Calculated properties

| Compound | System | Theory | Remark | Result |
|---|---|---|---|---|
| bare TiN(100) | surface Ti atom (bonded to 5 N, and to F of the adsorbate; 0.1 Å below the adsorbate-free surface's top heavy atom; one of 2 alike) beside intact adsorbed hexafluorobutadiene, coverage 0.86 per nm² | r2SCAN ΔSCF on r2SCAN+rVV10 geometries | its lab check passed, but had no case like this; partly dissociated, with a bond stretched by over 18%; at best metastable, as a reacted form is lower | Ti 2p3/2 core-level shift with respect to the substrate line 0.31 eV; Ti 2p3/2 XPS shift due to initial-state effects, measured from the substrate's own peak 0.42 eV; core-hole screening contribution to the Ti 2p3/2 BE shift relative to the substrate signal -0.11 eV |
| clean C54-TiSi₂(001) slab | surface Ti atom (bonded to 8 Si, and to N of the adsorbate; 0.1 Å below the adsorbate-free surface's top heavy atom) beside reacted NO (split into N (on Si and Ti) and O (on Si and Ti)), adsorbed at an areal density of 0.64/nm² | r2SCAN ΔSCF on r2SCAN+rVV10 geometries | its lab check passed, but had no case like this; the thin slab distorts; the surface is metastable, as it has a lower form; other products may be lower | Ti 2p3/2 core-level shift with respect to the substrate line 0.43 eV; Ti 2p3/2 XPS shift due to initial-state effects, measured from the substrate's own peak 0.76 eV; core-hole screening contribution to the Ti 2p3/2 BE shift relative to the substrate signal -0.33 eV |
| clean anatase-TiO₂(101) slab | surface Ti atom (bonded to 5 O, and to Cl of the adsorbate; 0.7 Å below the adsorbate-free surface's top heavy atom; one of 3 alike) beside the adsorbed product of the step MoO2Cl* → MoO2* + Cl* (earlier: MoO2Cl2 dissociates at its bond to Cl), adsorbed at an areal density of 0.86/nm² | PBEsol ΔSCF on r2SCAN+rVV10 geometries | its lab check passed, but had no case like this; the product may have lower forms; less sure for a transition metal in a compound | Ti 2p3/2 core-level shift with respect to the substrate line 0.07 eV |